First-principles data

r2SCAN meta-GGA gives an O atom (bonded to 1 In, 1 Ga and 1 Zn at 1.83 to 2.25 Å) in a-InGaZnO<sub>4</sub> (quenched, defect-free, sample ID 5) (remark: such values missed their lab check; a learned potential made the glass) a ¹⁷O C_Q of 5.83 MHz and an asymmetry parameter η of the electric field gradient tensor of 0.25.